Calculated properties

ordered Ga0.75Al0.25P in I-42m by G0W0@r²SCAN (with r²SCAN's spin-orbit coupling added) => calculated minimum direct band gap (G0W0+SOC) 2.46 eV, lowest direct bandgap relative to the fundamental bandgap (one-shot GW with spin-orbit interaction) 0.02 eV
α-NbO(PO4) by G0W0@r²SCAN (with r²SCAN's spin-orbit coupling added) => calculated minimum direct band gap (G0W0+SOC) 5.96 eV, lowest direct bandgap relative to the fundamental bandgap (one-shot GW with spin-orbit interaction) 0.26 eV
spinel MgSc2Se4 in Fd-3m by G0W0@r²SCAN (with r²SCAN's spin-orbit coupling added) => calculated minimum direct band gap (G0W0+SOC) 2.57 eV, lowest direct bandgap relative to the fundamental bandgap (one-shot GW with spin-orbit interaction) 0.00 eV
BeGeAs2 in I-42d by G0W0@r²SCAN (with r²SCAN's spin-orbit coupling added) => calculated minimum direct band gap (G0W0+SOC) 1.80 eV, lowest direct bandgap relative to the fundamental bandgap (one-shot GW with spin-orbit interaction) 0.37 eV
orthorhombic RbCaF3 by G0W0@r²SCAN (with r²SCAN's spin-orbit coupling added) => calculated minimum direct band gap (G0W0+SOC) 11.13 eV, lowest direct bandgap relative to the fundamental bandgap (one-shot GW with spin-orbit interaction) 0.00 eV
wurtzite-derived Zn3MoN4 by G0W0@r²SCAN (with r²SCAN's spin-orbit coupling added) => calculated minimum direct band gap (G0W0+SOC) 3.56 eV, lowest direct bandgap relative to the fundamental bandgap (one-shot GW with spin-orbit interaction) 0.24 eV
monoclinic Bi2O3 by G0W0@r²SCAN (with r²SCAN's spin-orbit coupling added) => calculated minimum direct band gap (G0W0+SOC) 3.41 eV, lowest direct bandgap relative to the fundamental bandgap (one-shot GW with spin-orbit interaction) 0.14 eV
Ag6 O7 Si2 in P2/c by G0W0@r²SCAN (with r²SCAN's spin-orbit coupling added) => calculated minimum direct band gap (G0W0+SOC) 1.86 eV, lowest direct bandgap relative to the fundamental bandgap (one-shot GW with spin-orbit interaction) 0.31 eV
ordered GaTe0.25Se0.75 in P63mc by G0W0@r²SCAN (with r²SCAN's spin-orbit coupling added) => calculated minimum direct band gap (G0W0+SOC) 1.52 eV, lowest direct bandgap relative to the fundamental bandgap (one-shot GW with spin-orbit interaction) 0.00 eV
yttrium beryllium oxide Y2BeO4 in Pnma by G0W0@r²SCAN (with r²SCAN's spin-orbit coupling added) => calculated minimum direct band gap (G0W0+SOC) 6.54 eV, lowest direct bandgap relative to the fundamental bandgap (one-shot GW with spin-orbit interaction) 0.00 eV
Ga3AlN4 in Pm by G0W0@r²SCAN (with r²SCAN's spin-orbit coupling added) => calculated minimum direct band gap (G0W0+SOC) 4.11 eV, lowest direct bandgap relative to the fundamental bandgap (one-shot GW with spin-orbit interaction) 0.00 eV
YAlTeO6 in P312 by G0W0@r²SCAN (with r²SCAN's spin-orbit coupling added) => calculated minimum direct band gap (G0W0+SOC) 6.75 eV, lowest direct bandgap relative to the fundamental bandgap (one-shot GW with spin-orbit interaction) 0.29 eV
HgAl2Te4 in I-4 by G0W0@r²SCAN (with r²SCAN's spin-orbit coupling added) => calculated minimum direct band gap (G0W0+SOC) 2.04 eV, lowest direct bandgap relative to the fundamental bandgap (one-shot GW with spin-orbit interaction) 0.00 eV
ordered LiSn0.5Ge0.5S2 in I-42m by G0W0@r²SCAN (with r²SCAN's spin-orbit coupling added) => calculated minimum direct band gap (G0W0+SOC) 2.61 eV, lowest direct bandgap relative to the fundamental bandgap (one-shot GW with spin-orbit interaction) 0.07 eV
Ca3BiI3 in Pm-3m by G0W0@r²SCAN (with r²SCAN's spin-orbit coupling added) => calculated minimum direct band gap (G0W0+SOC) 2.39 eV, lowest direct bandgap relative to the fundamental bandgap (one-shot GW with spin-orbit interaction) 0.00 eV
ordered BeTe0.5Se0.5 in P-4m2 by G0W0@r²SCAN (with r²SCAN's spin-orbit coupling added) => calculated minimum direct band gap (G0W0+SOC) 3.01 eV, lowest direct bandgap relative to the fundamental bandgap (one-shot GW with spin-orbit interaction) 0.00 eV
chalcopyrite MgSiAs2 in I-42d by G0W0@r²SCAN (with r²SCAN's spin-orbit coupling added) => calculated minimum direct band gap (G0W0+SOC) 2.08 eV, lowest direct bandgap relative to the fundamental bandgap (one-shot GW with spin-orbit interaction) 0.00 eV
ordered ZnTe0.2Se0.8 in I-4m2 by G0W0@r²SCAN (with r²SCAN's spin-orbit coupling added) => calculated minimum direct band gap (G0W0+SOC) 2.16 eV, lowest direct bandgap relative to the fundamental bandgap (one-shot GW with spin-orbit interaction) 0.00 eV
cubic SrSnO3 in Pm-3m by G0W0@r²SCAN (with r²SCAN's spin-orbit coupling added) => calculated minimum direct band gap (G0W0+SOC) 4.61 eV, lowest direct bandgap relative to the fundamental bandgap (one-shot GW with spin-orbit interaction) 0.80 eV
Al2 Ge1 Se1 in P-4m2 by G0W0@r²SCAN (with r²SCAN's spin-orbit coupling added) => calculated minimum direct band gap (G0W0+SOC) 1.44 eV, lowest direct bandgap relative to the fundamental bandgap (one-shot GW with spin-orbit interaction) 0.00 eV
monoclinic Lu2O3 in C2/m by G0W0@r²SCAN (with r²SCAN's spin-orbit coupling added) => calculated minimum direct band gap (G0W0+SOC) 6.23 eV, lowest direct bandgap relative to the fundamental bandgap (one-shot GW with spin-orbit interaction) 0.02 eV
pseudowollastonite-type SrSiO3 by G0W0@r²SCAN (with r²SCAN's spin-orbit coupling added) => calculated minimum direct band gap (G0W0+SOC) 7.89 eV, lowest direct bandgap relative to the fundamental bandgap (one-shot GW with spin-orbit interaction) 0.06 eV
Al2 Ge1 N4 Zn1 in I-42m by G0W0@r²SCAN (with r²SCAN's spin-orbit coupling added) => calculated minimum direct band gap (G0W0+SOC) 4.65 eV, lowest direct bandgap relative to the fundamental bandgap (one-shot GW with spin-orbit interaction) 0.02 eV
InO in I4/mmm by G0W0@r²SCAN (with r²SCAN's spin-orbit coupling added) => calculated minimum direct band gap (G0W0+SOC) 2.01 eV, lowest direct bandgap relative to the fundamental bandgap (one-shot GW with spin-orbit interaction) 0.00 eV
silver magnesium gallium selenide AgMg2GaSe4 in I-42m by G0W0@r²SCAN (with r²SCAN's spin-orbit coupling added) => calculated minimum direct band gap (G0W0+SOC) 2.89 eV, lowest direct bandgap relative to the fundamental bandgap (one-shot GW with spin-orbit interaction) 0.00 eV
As1 Nb1 O5 in P4/n by G0W0@r²SCAN (with r²SCAN's spin-orbit coupling added) => calculated minimum direct band gap (G0W0+SOC) 5.69 eV, lowest direct bandgap relative to the fundamental bandgap (one-shot GW with spin-orbit interaction) 0.21 eV
calcium lanthanum selenide CaLa2Se4 in I-42d by G0W0@r²SCAN (with r²SCAN's spin-orbit coupling added) => calculated minimum direct band gap (G0W0+SOC) 2.99 eV, lowest direct bandgap relative to the fundamental bandgap (one-shot GW with spin-orbit interaction) 0.00 eV
barium lanthanum titanium oxide BaLa4Ti4O15 in P3c1 by G0W0@r²SCAN (with r²SCAN's spin-orbit coupling added) => calculated minimum direct band gap (G0W0+SOC) 4.98 eV, lowest direct bandgap relative to the fundamental bandgap (one-shot GW with spin-orbit interaction) 0.04 eV
lanthanum magnesium titanium oxide La10MgTi7O30 in P3 by G0W0@r²SCAN (with r²SCAN's spin-orbit coupling added) => calculated minimum direct band gap (G0W0+SOC) 4.57 eV, lowest direct bandgap relative to the fundamental bandgap (one-shot GW with spin-orbit interaction) 0.05 eV
ZnAl2O4 spinel in Fd-3m by G0W0@r²SCAN (with r²SCAN's spin-orbit coupling added) => calculated minimum direct band gap (G0W0+SOC) 7.22 eV, lowest direct bandgap relative to the fundamental bandgap (one-shot GW with spin-orbit interaction) 0.02 eV
Rb2TiTeO6 in Fm-3m by G0W0@r²SCAN (with r²SCAN's spin-orbit coupling added) => calculated minimum direct band gap (G0W0+SOC) 3.06 eV, lowest direct bandgap relative to the fundamental bandgap (one-shot GW with spin-orbit interaction) 0.05 eV
ordered Cd0.5Zn0.5Te in I-42d by G0W0@r²SCAN (with r²SCAN's spin-orbit coupling added) => calculated minimum direct band gap (G0W0+SOC) 1.83 eV, lowest direct bandgap relative to the fundamental bandgap (one-shot GW with spin-orbit interaction) 0.00 eV